Calculated properties

| Formula | Case | Method | Remark | ΔEb(Si 2p3/2) vs. gas-phase (CH3)2Si[N(CH3)2]2 (Si bonded to 2 N and 2 C) [eV] |
|---|---|---|---|---|
| clean (001)-oriented monoclinic HfO2 surface | Si atom (bonded to 2 N and 2 C) of intact adsorbed SiMe2(NMe2)2, surface coverage 0.95 nm⁻² | PBEsol ΔSCF on r²SCAN+rVV10 geometries | not checked against measurements; the surface is metastable, as it has a lower form; a bond of the surface opens | 0.80 |